{"formula": "an O vacancy near the interface of SiO2 on the polar faces of GaN", "case": "1.2 Å into the amorphous SiO2 from interface 1, the Ga face, (0001), of GaN against SiO2, total charge 0, reaction: the O vacancy + H2 → 2 H on its cations", "xc": "DFT (r2SCAN)", "remark": "one path at one site in one model; not checked against measurements", "IS energy referenced to the separated reactants, neutral site and gas-phase H2 [eV]": -0.14, "final-state energy, EFS, with the bare neutral site and H2 in the gas phase as the energy zero [eV]": -1.02}
{"formula": "amorphous InGaZnO4 with a low mass density of 5.53 g cm⁻³", "case": "O atom (neighbours Zn at 1.95 Å (which has 3 O), Zn at 1.95 Å (4 O), In at 2.08 Å (5 O); 3.38 Å from the defect) at an O vacancy (charge 0; the missing O was bonded to 1 In, 1 Ga and 2 Zn; nearest metals In at 1.9 Å, Zn at 2.0 Å, Zn at 2.2 Å, Ga at 2.3 Å and Zn at 3.6 Å), 1 eV line broadening, absolute energy scale set by the measured peak of ZnO", "xc": "LAK with a full core hole on r2SCAN geometries", "remark": "not checked against measurements; a learned potential made the glass", "O K-edge XAS peak cross-section (1st of 3 peaks) [Mb]": 0.73, "σ_peak (O K-edge, 2nd of 3 peaks) [Mb]": 0.85, "O K-edge absorption cross section at the 3rd of 3 peaks [Mb]": 0.37}
{"formula": "monoclinic HfO2(001) film with TaN(001) top and bottom electrodes", "case": "N atom (bonded to 1 Ta at 1.97 Å and 2 Hf at 2.02 to 2.08 Å; 0.2 Å from the defect's centre; 1.9 Å into the monoclinic HfO2(001) from the electrode's outer plane) at an O vacancy (2.0 Å into the monoclinic HfO2(001) from the electrode's outer plane) in a stack", "xc": "r2SCAN ΔSCF", "remark": "atoms' shifts narrowly missed their lab check; one small model of the interface; the stack has a lower, rebuilt form; atoms move off their sites", "N 1s BE (vs. EF, calibrated to one measured line) [eV]": 396.62, "ΔBE of N 1s (reference: mean line inside the electrode, defect absent) [eV]": -1.09}
{"formula": "hydroxylated monoclinic-phase HfO2(-111) at 2.3 terminal plus 2.3 bridging OH per nm²", "case": "reaction O-H* + SiMeCl3 → O-SiMeCl2* + HCl (first ligand exchange), simulation cell of area 1.31 nm²", "xc": "transition-state theory on RPBE//r2SCAN+rVV10", "remark": "r2SCAN+rVV10 missed its lab check on barriers; a lower path may exist", "log10 of the number of barrier crossings per second per free site from the gas at 1 Torr and 200 °C": -11.4, "log10 of the number of barrier crossings per second per free site from the gas at 1 Torr and 300 °C": -9.3, "log10 of the number of barrier crossings per second per free site from the gas at 1 Torr and 400 °C": -7.8}
{"formula": "ZB gallium arsenide", "case": "complex of a Se-on-As substitution and a Be-on-Ga substitution, charge 0, C3v symmetry, local vibrational mode: the 2nd highest of 2", "xc": "PBEsol at r2SCAN's lattice", "harmonic mode frequency ω (64-site supercell, Brillouin zone sampled at one point) [cm^-1]": 399}
{"formula": "β-Si3N4(0001) with NH2 and NH coverages of 6.0 and 6.0 nm⁻²", "case": "band of the antisymmetric Si-N stretch of NH bonded to two Si (one mode per cell) at the reacting site after the step N-H* + MoCl5 → N-MoCl4* + HCl, simulation cell of 1.5 nm²", "xc": "r2SCAN+rVV10", "remark": "not checked against measurements; other bonds also changed, which the equation doesn't show; the product may have lower forms; less sure, as it couples to atoms that were held", "infrared band strength per cell for out-of-plane polarisation [km/mol]": 1.7}
{"formula": "V_Al near the Si3N4/Al0.25Ga0.75N interface on the polar faces of Al0.25Ga0.75N", "case": "depth 3.2 Å into Al0.25Ga0.75N from interface 1 (metal-face Al0.25Ga0.75N(0001)/Si3N4 interface), bonded to 4 N", "xc": "hybrid DFT (HSE06)", "remark": "one site in one model; the defect moves or rebonds away from this site", "total spin magnetization in charge state -1 [Bohr magnetons]": 2, "shortest N···N separation across the vacancy, charge state -1 [Å]": 3.50, "peak single-atom spin from Hirshfeld population analysis, on N, in the -1 charge state [Bohr magnetons]": 0.76}
{"formula": "monoclinic zirconia", "sg": "P21/c", "case": "complex of a N-on-O substitution and a C-on-O substitution, charge +2, spin 1/2, on the O site with 3 Zr at a mean 2.09 Å and the O site with 3 Zr at a mean 2.09 Å, about C1 symmetry, nucleus: Zr with 5 O at 2.06 to 2.18 Å, 1 N at 2.28 Å and 1 C at 2.29 Å, 2.29 Å from the atom with the most spin", "xc": "r2SCAN on HSE06 geometries", "spin density integrated over the atom's Voronoi cell [electrons]": 0.174}
{"formula": "GaF3(01-12), fivefold site", "case": "ligand transfer F* + HI → I* + HF, which hands I to a top Ga atom (originally bonded to 5 F), cell area 2.01 nm²", "xc": "RPBE//r2SCAN+rVV10", "remark": "r2SCAN+rVV10 missed its lab check on barriers; a barrierless path may exist; a lower path may exist; the product has a lower form; the saddle may be that of another motion", "effective barrier including desorption, defined as the largest rise from any state to a later state [eV]": 0.89}
{"formula": "the reaction 2 MoCl4(g) + 8/3 (CH3)2NNH2(g) → Mo2N(s) + 8/3 CH3NCH2(g) + 5/6 N2(g) + 8 HCl(g)", "xc": "RPBE//rev-vdW-DF2", "remark": "this method missed its lab check, putting depositions too far uphill", "electronic reaction energy ΔEr [eV]": 1.51, "reaction Gibbs energy at 200 °C with all gaseous species at partial pressures of 1 bar [eV]": -3.90, "reaction Gibbs energy at 300 °C with all gaseous species at partial pressures of 1 bar [eV]": -4.81, "reaction Gibbs energy at 400 °C with all gaseous species at partial pressures of 1 bar [eV]": -5.73}
{"formula": "vacancy-compensated La-doped Pca2₁ ZrO2, La on 12.5% of cation sites and vacancies on 3.12% of O sites", "case": "epitaxial constraint: polar phase (111), biaxial strain 0%, orientation of lowest energy for this phase, 1 SQS, Zr28La4O62", "xc": "r2SCAN+rVV10", "remark": "not checked against measurements; the best-oriented polar phase is strongly distorted", "pseudocubic short-axis length [Å]": 5.144, "length of the middle pseudocubic axis [Å]": 5.201, "longest pseudocubic lattice parameter [Å]": 5.271}
{"formula": "amorphous Ti54Al36N10", "case": "melt-quenched", "xc": "DFT-PBEsol", "remark": "a learned potential made the glass", "representative N-to-nearest-N distance [Å]": 2.96, "typical nearest-neighbor distance dNN from N sites to Al atoms [Å]": 3.25, "typical nearest-neighbor distance dNN from N sites to Ti atoms [Å]": 2.00, "representative Al-to-nearest-Al distance [Å]": 2.63, "typical nearest-neighbor distance dNN from Al sites to Ti atoms [Å]": 2.66, "representative Ti-to-nearest-Ti distance [Å]": 2.69}
{"formula": "zinc-blende ZnSe", "sg": "F-43m", "case": "interstitial H, charge -1, C2v symmetry, local vibrational mode: the highest of 3, an asymmetric Zn-H-Zn stretch", "xc": "DFT (r2SCAN)", "remark": "the structure may be metastable in r2SCAN", "harmonic wavenumber ν̃ [cm^-1]": 1338, "harmonic mode frequency ω (64-site supercell, Brillouin zone sampled at one point) [cm^-1]": 1356, "wavenumber ν̃ in the harmonic approximation for ²H on the defect's H site [cm^-1]": 949}
{"formula": "Si (silicon)", "sg": "Fd-3m", "case": "Si-site Rh at a perfect (undissociated) screw dislocation, Burgers vector 1/2⟨110⟩, line along ⟨110⟩, core structure: glide set, reconstructed with a double period, one defect per 15.4 Å of line", "xc": "HSE06 on r2SCAN geometries", "remark": "the same calculation in r2SCAN missed its lab check", "dislocation binding energy for a Fermi level 0.22 eV above the valence band maximum, positive if attractive [eV]": 0.49, "dislocation binding energy for a Fermi level 0.95 eV above the valence band maximum, positive if attractive [eV]": 1.50}
{"formula": "Mg at the coincidence interface of Rh(111) with β-Si3N4(0001)", "case": "most stable interstitial site, one solute atom per 1.56 nm², matched at 25:3 surface cells, rotated by 30°, Si3N4 strained by 2% and 2%", "xc": "DFT (r2SCAN)", "remark": "not checked against measurements; an idealized interface, with no sites tried inside the Si3N4", "solute segregation energy, referenced to a substitutional site in bulk Rh (negative values favour segregation) [eV]": -0.92}
{"formula": "InP:Sc (F-43m, [Sc] = 1.2×10²¹ cm⁻³, 6.25% of the In sublattice)", "case": "periodically repeated neutral impurity, at the pure host's r2SCAN+rVV10 lattice constants, SOC not included", "xc": "HSE06 on r2SCAN geometries", "remark": "not checked against measurements", "valence-band shift ΔEv relative to the undoped crystal, aligned at the host cores [eV]": -0.141, "spectral weight retained by the valence band edge [%]": 91, "atom-projected weight of Sc at the valence band edge EV [%]": 4.5, "host-core-aligned shift of the conduction band minimum (CBM) with doping [eV]": 0.149, "band-unfolding weight of the CBM state [%]": 95, "Sc contribution to the conduction band minimum [%]": 0.7}
{"formula": "bimolecular surface reaction of Zn(C2H5)2F and RhF5 adsorbates to Rh(C2H5)F5 and Zn(C2H5)F adsorbates on the (111) face of rhodium", "xc": "harmonic transition-state theory on rev-vdW-DF2", "remark": "this method missed its lab check on barriers; only an estimate, as no saddle converged; a reactant or product has no intact minimum; further bonds break past the saddle", "log10 of the reverse rate coefficient in s⁻¹ per surface site at 300 °C, for unit coverages of the reacting species": 8.9}
{"formula": "hydroxylated hexagonal La2O3(0001), with 10.0 OH per nm²", "case": "band of the bend of OH bonded to three La (the higher in wavenumber of 2 such; 6 modes per cell) at the reacting site after the step O-H* + MoO2Cl2 → O-MoO2Cl* + HCl, 1.2 nm² cell", "xc": "r2SCAN+rVV10", "remark": "such values missed their lab check in r2SCAN+rVV10; one of several forms of this termination; the product may have lower forms", "harmonic vibrational frequency (intensity-weighted average) [cm^-1]": 585, "harmonic vibrational frequency upon H-to-D isotopic substitution [cm^-1]": 434}
{"formula": "vacancy-compensated Tm-doped Pca2₁ ZrO2, Tm on 6.25% of cation sites and vacancies on 1.56% of O sites", "case": "zero stress, single Zr30Tm2O63 SQS, homogeneous polarization switching via the tetragonal phase", "xc": "HSE06 on r2SCAN+rVV10 geometries", "remark": "4f levels left out", "computed band-gap energy (at the transition state) [eV]": 5.21}
{"formula": "Ga2O3 (amorphous)", "case": "Ga atom (bonded to 4 O; 2.99 Å from the defect) at interstitial H (charge -1; as H on metal; nearest metals Ga at 1.5 Å, Ga at 2.2 Å, Ga at 2.7 Å, Ga at 2.8 Å and Ga at 2.9 Å)", "xc": "HSE06 on r2SCAN geometries", "remark": "such values missed their lab check; a learned potential made the glass; usually not the lowest form at this charge", "gallium-71 quadrupolar coupling C_Q [MHz]": 6.5}
{"formula": "amorphous In-Ga-Zn-O (In:Ga:Zn = 10:1:1)", "case": "In atom (bonded to 5 O; 3.15 Å from the defect) at interstitial H (charge +1; as a hydroxyl; nearest metals In at 2.4 Å, In at 2.6 Å, In at 2.7 Å, In at 2.8 Å and In at 3.1 Å)", "xc": "DFT (r2SCAN)", "remark": "such values missed their lab check, which had only other elements; a learned potential made the glass", "QCC C_Q for In-115 [MHz]": -159, "asymmetry parameter η of the electric field gradient tensor": 0.77}
{"formula": "amorphous In-Ga-Zn-O (In:Ga:Zn = 1:3:6)", "case": "O atom (bonded to 1 In and 3 Zn; 2.85 Å from the defect) at an O vacancy (charge +2; the missing O was bonded to 3 In and 1 Zn; nearest metals Zn at 2.4 Å, In at 2.4 Å, In at 2.5 Å, In at 2.7 Å and In at 2.9 Å)", "xc": "LAK on r2SCAN geometries", "remark": "such values missed their lab check; a learned potential made the glass; includes a lasting rearrangement of the glass", "C_Q(¹⁷O) [MHz]": -1.98}
{"formula": "CH3CH2CH3(ads) → CH3CH2CH2(ads) + H(ads) on Al/Cu-terminated η2-CuAl(001) in the b < c < a axis setting", "xc": "optB88-vdW//rev-vdW-DF2", "remark": "not checked against measurements", "reaction energy for separately adsorbed reactants and products [eV]": -0.14}
{"formula": "vacancy-compensated Ba-doped Pca2₁ HfO2, Ba on 6.25% of cation sites and vacancies on 3.12% of O sites", "case": "(111) thin film under +2% epitaxial strain, equal biaxial, one Hf30Ba2O62 SQS supercell, single-domain, Cartesian 1 along the longest lattice vector of the polar cell, 3 along +P with fluorite as the zero of polarization", "xc": "DFT (LDA)", "remark": "not checked against measurements; functionals disagree widely", "e33 [C/m²]": -1.47}